Computed values

We ran HSE06 on tetragonal Cu2CsP (No. 141) (at p = 1 GPa) and found that its unit-cell edge length a is 7.637 Å, its lattice parameter c is 8.270 Å, its mass per unit volume is 4.007 g/cm3, its average distance from each atom to its closest neighbor is 2.539 Å, its min. Cu–1NN distance is 2.171 Å and its first-shell Cu bond distance (max.) is 2.171 Å.
We ran r²SCAN on orthorhombic Sn2Au2CuAg (No. 71) (-2% [100] uniaxial strain) and found that its unit-cell edge length a is 3.953 Å, its cell parameter along the b axis is 4.249 Å, its lattice parameter c is 13.69 Å, its mass per unit volume is 11.60 g/cm3, its average distance from each atom to its closest neighbor is 2.744 Å and its min. Cu–1NN distance is 2.713 Å.